Simulation summary

| formula | space group | system | theory | remark | result |
|---|---|---|---|---|---|
| intermetallic Ti2TaW3 | P3m1, No. 156 | (11-20) surface, d_slab = 9.0 Å | r2SCAN meta-GGA | - | workfunction 4.70 eV |
| SnMg4SiO8 | F-43m, No. 216 | - | vdW-DF-cx | - | formation energy from the elements -2.62 eV atom⁻¹ |
| intermetallic PdCuSn2 | Pnnm, No. 58 | (010) surface, d_slab = 10.6 Å | DFT (PBEsol) | doubtful | near-Fermi-level density of states (DOS, window half-width ≈ 0.2 eV) 0.507 states/eV per atom |
| Zn5S3Se2 | I-4m2 | Bi substituting for Zn (next to 4 S), 1 in 25 | MACE-MPA-0 (machine-learned potential) | - | ΔE_sub 2.35 eV |